Task: estimate the LAK on r²SCAN geometries result for an O atom (of a hydroxyl; neighbours In at 2.11 Å (which has 5 O), Zn at 2.17 Å (4 O), Zn at 2.19 Å (4 O); H at 0.973 Å; 0.97 Å from the defect) at interstitial H (charge +1; as a hydroxyl; nearest metals In at 2.6 Å, Zn at 2.7 Å, Zn at 2.7 Å, Zn at 2.7 Å and Ga at 3.3 Å) in amorphous InGaZnO4 with a low mass density of 5.24 g cm⁻³ (remark: such values missed their lab check; a learned potential made the glass).
Answer: ¹⁷O QCC (C_Q) -5.98 MHz and electric-field-gradient (EFG) asymmetry η 0.56